Within GGA-PBEsol, Cd5ZnSSe5 in P3m1 is found to have a median energy of optical transitions of 4.559 eV.

Within rVV10, triclinic C6H14N4O4Te2 in P-1 (at 0.5 GPa) is found to have a cell volume per atom of 11.2 Å^3/atom.

monoclinic IrSnTe4 in C2 was studied in HISS, where its density of states within about 0.4 eV of the Fermi energy equals 0.324 states/eV per atom.

cubic LiPbBr3 in Pm-3m was studied in r²SCAN, where its cell volume per atom equals 40.9 Å^3/atom.

Within MACE-MPA-0 (machine-learned potential), monoclinic Cr7S8 in C2/m (remark: not the ground state; without LO-TO splitting) is found to have a top zone-centre optical mode of 273 cm⁻¹.

trigonal H2Ca2O3 in P-3m1 (+1.6% uniaxial strain along [11-20]) was studied in HSE (remark: doubtful), where its harmonic mean of the directional hole effective masses equals 1.551 m₀.

trigonal Sn3Cl2Br4 in P-3m1 was studied in HSE, where its theoretical band gap equals 2.87 eV.

Within OFR2, tetragonal VPt3Zn2 in P4/mmm is found to have a density of states within about 0.2 eV of the Fermi energy of 0.530 states/eV per atom.

Within PET-OMat-S (machine-learned potential), tetragonal Pd12AuGe3 in P4/mmm is found to have a ΔE_f of -0.30 eV atom⁻¹.

Within r2SCAN+SOC, tetragonal V5WRu4 in P4/mmm is found to have a density of states within about 0.2 eV of the Fermi energy of 1.159 states/eV per atom.

Experiment gives Ne (solid, Fm-3m) at ambient pressure a band gap of 21.42 eV (exciton absorption spectrum). Within PBE0, Ne in P63/mmc (at 1.5 GPa) is found to have a theoretical minimum direct energy gap of 15.75 eV.

V4Co5Sb5 in I-4 was studied in OFR2 (remark: doubtful: it includes the strain energy of another functional's geometry), where its ΔE_f equals -0.31 eV atom⁻¹.